Task: estimate the PBE+D3 result for BiSb3STe3Se2 [No. 8] (remark: doubtful: it includes the strain energy of another functional's geometry).
Answer: energy of mixing ΔE_mix (reference states: BiSb3STe5 and BiSb3SSe5, both in space group Cm) 19.21 meV per atom